DFT results

bare Co(0001) as against amorphous SiO2 with 4.1 × 10¹⁴ OH/cm², initial uptake of tricarbonyl(trimethylenemethane)ruthenium after the inhibitor acetylacetone (enol) (100 Pa; a layer with a one-molecule gap in each cell wherever it stays), gas-phase precursor at a pressure of 10 Pa by transition-state theory on r2SCAN+rVV10 (no better than guessing on published processes) (remark: this method missed its lab check on sticking probabilities; first steps on ideal surfaces, not a film's selectivity; one patch of a glass that a learned potential made; the limits are for a further step that takes 1 s or no time; the reference surface relaxed to a lower form; the slab has a lower form; this approach missed its lab check on selectivity; uptake on Co(0001) may be too high) → lower bound on the uptake rate on Co(0001) relative to that on SiO2 at 250 °C, as log10 7.3, lower bound on the uptake rate on Co(0001) relative to that on SiO2 at 350 °C, as log10 7.0, log10(uptake rate on Co(0001) / uptake rate on SiO2) at 250 °C, upper limit 8.8, log10(uptake rate on Co(0001) / uptake rate on SiO2) at 350 °C, upper limit 10.3